We ran r²SCAN on Nb incorporated on the Hf sublattice complexed with S incorporated on the O sublattice in baddeleyite-type HfO2 (remark: Nb_Hf–S_O(+7) may not be converged; a level of Nb_Hf–S_O may be missing) and found that its metastable (+6/+7) thermodynamic transition level above the valence band edge is 0.35 eV.